First-principles data

Task: estimate the MACE-MPA-0 (machine-learned potential) result for Hf4Pd2AgAu5 (I4mm) (I4mm order with 10% unlike pairs).
Answer: ΔE relative to the I4mm ordered structure (40% unlike pairs) 7.253 meV per atom